compound; symmetry; case; theory; result
SrPd5; P6/mmm; neutral Pd vacancy, site 2c at 1/3 2/3 0, Pd-rich; r²SCAN; "defect formation energy (no ionic relaxation) 1.01 eV; change in total magnetization 0.0 μB"
NiAg2Ba2O2Se2; I4/mmm, No. 139; neutral Ag vacancy (VAg), Ag-rich growth conditions; r²SCAN; defect formation energy (no ionic relaxation) 0.78 eV
CoP; Pnma; neutral P vacancy, P-rich; r²SCAN; "defect formation energy (no ionic relaxation) 1.97 eV; change in total magnetization -3.8 μB"
ordered Zr0.5Ti0.5N; P4/mmm, No. 123; neutral Ti vacancy (VTi), Ti-rich growth conditions; r²SCAN; "defect formation energy (no ionic relaxation) 3.22 eV; change in total magnetization 0.0 μB"
L21 InZrPd2; -; neutral Pd vacancy (VPd), Pd-rich growth conditions; r²SCAN; "defect formation energy (no ionic relaxation) 1.50 eV; change in total magnetization 0.0 μB"
YZnAl; P63/mmc; neutral Zn vacancy, Zn-rich; r²SCAN; defect formation energy (no ionic relaxation) 2.13 eV
SrBi6O20P4; P-1, No. 2; neutral P vacancy (VP), under P-rich conditions, 2i site with fractional coordinates 0.35, 0.4, 0.26; r²SCAN; "defect formation energy (no ionic relaxation) 16.30 eV; change in total magnetization 1 μB"
Sn2Rh; Cmce, No. 64; neutral Sn vacancy (VSn), 8f site at (0, 0.16, 0.66), Sn-rich conditions; r²SCAN; "defect formation energy (no ionic relaxation) 2.34 eV; change in total magnetization 0.0 μB"
UFe2B6; Immm; neutral Fe vacancy, Fe-rich; r²SCAN; "defect formation energy (no ionic relaxation) 2.12 eV; change in total magnetization 3.1 μB"
Ti4CN3; Pm-3m, No. 221; neutral Ti vacancy (VTi), 1a position, fractional coordinates 0, 0, 0, titanium-rich environment; r²SCAN; "defect formation energy (no ionic relaxation) 4.40 eV; change in total magnetization 0.0 μB"
ordered TiGe1.5Si0.5; C2221, No. 20; neutral Si vacancy (VSi), Si-rich growth conditions; r²SCAN; "defect formation energy (no ionic relaxation) 1.94 eV; change in total magnetization 0.0 μB"
ZnCuRhNi; F-43m, No. 216; neutral Zn vacancy (VZn), Zn-rich growth conditions; r²SCAN; "defect formation energy (no ionic relaxation) 2.90 eV; change in total magnetization -0.2 μB"